DFT results

## Mg2NH (Fd-3m)
PET-MAD-S 1.6 (machine-learned potential) results
formation energy: -0.64 eV/atom

## Pt2SnGeSe2 (P2_1)
rMS-RPBEl results
remark: doubtful: it includes the strain energy of another functional's geometry
formation energy: -0.51 eV/atom

## Au5BiS4 (P-1)
r2SCAN+SOC results
remark: doubtful: it includes the strain energy of another functional's geometry
formation energy: -0.07 eV/atom

## Ta3NbSn8 (P422)
HSE06 hybrid DFT results
formation energy: -0.05 eV/atom

## Pb3SnTeSSe2 (C2/m)
SCAN results
remark: doubtful: it includes the strain energy of another functional's geometry
formation energy: -0.48 eV/atom

## Nb2Sn (I4/mmm)
DFT-LDA results
formation energy: -0.21 eV/atom

## Sn4GeS5Se5 (Cm)
r2SCAN+rVV10 results
formation energy: -0.44 eV/atom

## Li3UO4 (I4/mmm)
GGA-PBEsol results
formation energy: -2.59 eV/atom

## Hf2S3Te (C2/m)
r2SCAN-L results
remark: doubtful: it includes the strain energy of another functional's geometry
formation energy: -1.57 eV/atom

## Ni3PdAu2Zn2 (Fmmm)
GGA-PBEsol results
formation energy: -0.15 eV/atom

## Y2SSeH2 (P-3m1)
r2SCAN meta-GGA results
formation energy: -1.72 eV/atom

## Hf3In5 (Cmmm)
r2SCAN meta-GGA results
formation energy: -0.20 eV/atom

## TaPtSe3Te (Cm)
rVV10 results
formation energy: -0.41 eV/atom

## In2Ga2Al3N7 (R3m)
r2SCAN+D3(BJ) results
formation energy: -0.85 eV/atom

## Ta3Nb2Se4 (Cm)
SCAN+rVV10 results
remark: doubtful: it includes the strain energy of another functional's geometry
formation energy: -0.58 eV/atom

## Ti5V3Al2N6 (P3m1)
r2SCAN+rVV10 results
remark: doubtful: it includes the strain energy of another functional's geometry
formation energy: -1.48 eV/atom